Calculated properties

DFT-PBE run on Sc4SiSb2 (I4/mcm) finished: magnetic moment per atom = 0.00 μB per atom
r²SCAN+U run on MnCr2NbO8 (Imm2) finished: magnetic moment per atom = 0.67 μB per atom
r²SCAN+rVV10 run on K2Ti5O8N2 (C2/m) finished: magnetic moment per atom = 0.00 μB per atom
DFT (r2SCAN) run on BiThO3F (P4/nmm) finished: magnetic moment per atom = 0.00 μB per atom
DFT (r2SCAN) run on Cs5Au3TeO3 (P-3m1) finished: magnetic moment per atom = 0.00 μB per atom
r²SCAN+rVV10 run on KLi2(OH)3 (P21/m) finished: magnetic moment per atom = 0.00 μB per atom
r²SCAN+rVV10 run on KLi2P (R-3m) finished: magnetic moment per atom = 0.00 μB per atom
DFT (r2SCAN) run on FePtSb4 (P2/m) finished: magnetic moment per atom = 0.00 μB per atom
DFT-PBE run on Tm3NiGe3 (C2/c) (remark: 4f moments left out) finished: magnetic moment per atom = 0.00 μB per atom
DFT-PBE run on CaMg2P2 (P-3m1) finished: magnetic moment per atom = 0.00 μB per atom
r²SCAN+U run on K2Ni3O2(AsO4)2 (R-3m) (remark: the magnetic order is undecided) finished: magnetic moment per atom = 0.10 μB per atom
DFT (r2SCAN) run on CaRhP (I41md) finished: magnetic moment per atom = 0.00 μB per atom
DFT-PBE run on NaPdPS4 (I4/mcm) finished: magnetic moment per atom = 0.00 μB per atom
DFT (r2SCAN) run on PdAu3Bi2 (R-3m) finished: magnetic moment per atom = 0.00 μB per atom
DFT (r2SCAN) run on CaLu4ON4 (I4/mmm) finished: magnetic moment per atom = 0.00 μB per atom
r²SCAN+rVV10 run on RuTe2 (ruthenium ditelluride) (P-3m1) finished: magnetic moment per atom = 0.00 μB per atom
r²SCAN+rVV10 run on SrRh2As2 (I4/mmm) finished: magnetic moment per atom = 0.00 μB per atom
DFT (r2SCAN) run on NaMn2SbO6 (C2/m) finished: magnetic moment per atom = 0.00 μB per atom
DFT (r2SCAN) run on Ru2SnGe2 (P-4c2) finished: magnetic moment per atom = 0.00 μB per atom
DFT (r2SCAN) run on BaMn2P2 (I4/mmm) finished: magnetic moment per atom = 0.00 μB per atom
r²SCAN+rVV10 run on K2BaPt2Te4 (Immm) finished: magnetic moment per atom = 0.00 μB per atom
DFT-PBE run on Sr2Pt (Pnnm) finished: magnetic moment per atom = 0.00 μB per atom
DFT (r2SCAN) run on LiBeBO3 (C222) finished: magnetic moment per atom = 0.00 μB per atom
DFT (r2SCAN) run on YIr2Ga3 (Cmmm) finished: magnetic moment per atom = 0.00 μB per atom
HSE06+D3 run on BaGeOTeSe (P212121) finished: magnetic moment per atom = 0.00 μB per atom
hybrid DFT (HSE06) run on KYTa2O7 (I-4m2) finished: magnetic moment per atom = 0.00 μB per atom
DFT (r2SCAN) run on K4LiAlO4 (I222) finished: magnetic moment per atom = 0.00 μB per atom
DFT (r2SCAN) run on Li2CdO2 (Fdd2) finished: magnetic moment per atom = 0.00 μB per atom
DFT (r2SCAN) run on NaHfI5 (P-1) finished: magnetic moment per atom = 0.00 μB per atom
r²SCAN+U run on KLiMn2Si4O12 (C2/m) finished: magnetic moment per atom = 0.00 μB per atom
DFT (r2SCAN) run on MnFe3Si2 (P-3m1) finished: magnetic moment per atom = 1.61 μB per atom
DFT (r2SCAN) run on LiSr3NbO6 (R-3c) finished: magnetic moment per atom = 0.00 μB per atom